{"formula": "Ba2Hg3Ga", "sg": "Pmm2", "xc": "HISS", "V/N [A^3/atom]": 31}